| crystal | case | functional | remark | result |
|---|---|---|---|---|
| In-Ga-Zn oxide (amorphous, 2:2:1 metal atomic ratio) | O atom (bonded to 2 In and 1 Ga; 3.88 Å from the defect) at interstitial H (charge -1; as a hydroxyl; nearest metals Ga at 2.5 Å, In at 2.7 Å, Ga at 3.2 Å, In at 3.2 Å and Ga at 3.5 Å) | LAK on r2SCAN geometries | such values missed their lab check; a learned potential made the glass; it may ionize in a larger cell; metals trap two of the electrons, and in HSE06 such forms are almost never as stable as charge +1; includes a lasting rearrangement of the glass; the sign means little, as η is near 1 | ¹⁷O QCC (C_Q) -4.76 MHz |
| α-cristobalite SiO2(101) with 4.9 single Si-OH groups per nm² | reaction O-Mg(C5H5)* + NH3 → O-Mg(NH2)* + CpH (co-reactant's ligand exchange; following O-H* + MgCp2 → O-Mg(C5H5)* + CpH; the grafted Mg is bonded to one O and one OH of the surface), periodic surface cell, 1.63 nm² | r2SCAN+rVV10 | - | R(H-C) in the transition-state geometry, new bond 1.29 Å; R(Mg-N) in the transition-state geometry, new bond 2.02 Å; R(N-H) in the transition-state geometry, bond broken 1.54 Å; TS bond length r(Mg–C), shortest of 5 bonds broken in the reaction 2.46 Å; TS bond length r(Mg–C), longest of 5 bonds broken in the reaction 3.37 Å; lower limit of the transition-state imaginary frequency 720 cm-1 |
| SiH2OCH3 adsorbed on the Si-terminated NbSi2(10-12) surface | - | optB88-vdW//rev-vdW-DF2 | the same calculation in rev-vdW-DF2 missed its lab check; the surface itself rearranges | ΔE_form (ref. CH4(g), H2O(g), SiH4(g), H2(g)) -0.85 eV |
| Σ13(510) symmetric tilt grain boundary with a [001] tilt axis in bcc Ta | - | RPBE | the same calculation in r2SCAN missed its lab check | interfacial energy of the grain boundary 1.279 J m-2 |
| clean AlAs(110) surface | reaction Sn (adatom) + Al (top layer) → Sn (top layer) + Al (adatom) (an adatom's exchange into the top layer), periodic surface cell, 1.36 nm² | r2SCAN+rVV10 | - | zero-point vibrational contribution to the energy of reaction -0.01 eV |
| the gas-phase dissociative electron attachment e⁻ + SnMe3(Me-amd) → SnMe3 + Me-amd⁻ | Me-amd: N,N'-dimethylacetamidinato | ωB97M-V//ωB97X-D3(BJ) | not checked against measurements | 0 K thermochemical threshold energy 1.46 eV |
| Co(iPr-amd) adsorbed on Co/Si-terminated CoSi2(110) | iPr-amd: N,N'-diisopropylacetamidinate | rev-vdW-DF2 | this method missed its lab check | ΔE_f [Co(s), CH4(g), NH3(g), H2(g) reference] 4.28 eV |
| Pca2₁ ZrO2 with 6.25% La on cation sites, compensated by vacancies on 1.56% of O sites | (111) film, equibiaxial strain -1%, one SQS realization, cell contents Zr30La2O63 | r2SCAN+rVV10 | - | mean BEC of La 4.33 e; mean BEC of Zr 5.35 e; mean BEC of O -2.69 e |